DFT results

Within r2SCAN meta-GGA, one S atom captured by the Ir monovacancy in tetragonal IrO2 in P4_2/mnm (S in 3-fold O coordination) (remark: not checked against measurements) is found to have a vacancy trapping energy of interstitial sulfur neglecting zero-point energy (positive when trapping is favorable) of 5.26 eV and a binding energy E_b between the vacancy and the S interstitial (zero-point vibrations included, positive if binding is favourable) of 5.28 eV.
Within RPBE on rescaled r2SCAN geometries, one S atom captured by the Ta monovacancy in trigonal Ta2N in P-31m (S coordinated by 5 Ta and 1 N, host N displaced from the lattice sites) (remark: not checked against measurements; the lowest interstitial has a host atom off its site, which may take a high barrier to reach; in the undisturbed crystal it would dissolve less, bind to vacancies more strongly and perhaps move faster) is found to have a vacancy trapping energy of interstitial sulfur neglecting zero-point energy (positive when trapping is favorable) of 2.80 eV and an E_b(S–vacancy) for interstitial S (positive = bound, incl. r²SCAN ZPE) of 2.82 eV.
Within RPBE on rescaled r2SCAN geometries, one S atom captured by the Ta monovacancy in hexagonal TaN in P-6m2 (S in 2-fold N coordination) (remark: not checked against measurements; the small cell strains the interstitial, raising its energy) is found to have a vacancy trapping energy of interstitial sulfur neglecting zero-point energy (positive when trapping is favorable) of 3.62 eV and an E_b(S–vacancy) for interstitial S (positive = bound, incl. r²SCAN ZPE) of 3.67 eV.
Within r2SCAN meta-GGA, S trapped at a vacancy of Ta in TaC in Fm-3m (S next to 5 Ta and 6 C, host C displaced off the lattice sites) (remark: not checked against measurements; the small cell strains the interstitial, raising its energy) is found to have a vacancy trapping energy of interstitial sulfur neglecting zero-point energy (positive when trapping is favorable) of 4.12 eV and a binding energy E_b between the vacancy and the S interstitial (zero-point vibrations included, positive if binding is favourable) of 4.12 eV.